First-principles data

Calculations on the InSe4Ta4Te4 (001) surface (F-43m, No. 216) (5.5 Å film) with PET-OMAD-S (machine-learned potential) yield a surface formation energy of 0.4 J m⁻².
With RPBE, we obtain for the (100) surface plane of Mn-Fe-Co compound Mn2Fe2Co (C2/m, No. 12) (5.7 Å film) (remark: doubtful: it includes the strain energy of another functional's geometry) a surface formation energy of 2.5 J m⁻².
With DFT-PBEsol, we obtain for the Heusler AlMn2V (110) surface (4.1 Å film) (remark: doubtful) a surface formation energy of 2.6 J m⁻².
With PBE+U, we obtain for the tetragonal scheelite BiO4V (001) surface (11.6 Å film) (remark: doubtful: it includes the strain energy of another functional's geometry) a surface formation energy of 0.3 J m⁻².
Calculations on the (11-20) surface plane of Co-Cu compound CoCu (P-6m2, No. 187) (6.1 Å film) with DFT-PBE (remark: doubtful: it includes the strain energy of another functional's geometry) yield a surface formation energy of 2.4 J m⁻².
Calculations on the GeSiTi (010) surface (Fdd2, No. 43) (6.5 Å film) with DFT-PBEsol yield a surface formation energy of 2.0 J m⁻².
Calculations on the (111) surface of Rh (Fm-3m) (8.8 Å film) with vdW-DF-C09 yield a surface formation energy of 2.8 J m⁻².
Calculations on the orthorhombic O3SnSr (001) surface (Pnma, No. 62) (5.8 Å film) with DFT-PBE yield a surface formation energy of 0.9 J m⁻².
With DFT (LDA), we obtain for the ε-NTi2 (001) surface (P4_2/mnm, No. 136) (6.0 Å film) (remark: doubtful: it includes the strain energy of another functional's geometry) a surface formation energy of 3.1 J m⁻².
With DFT-PBE, we obtain for the GePb2 (100) surface (I-4m2, No. 119) (4.7 Å film) a surface formation energy of 0.2 J m⁻².
With WC, we obtain for the CdN2Si (11-20) surface (R3m, No. 160) (9.5 Å film) (remark: doubtful: it includes the strain energy of another functional's geometry) a surface formation energy of 0.5 J m⁻².
Calculations on the (10-10) surface plane of Ta-Al compound TaAl (R-3m, No. 166) (6.8 Å film) with DFT-PBE yield a surface formation energy of 1.9 J m⁻².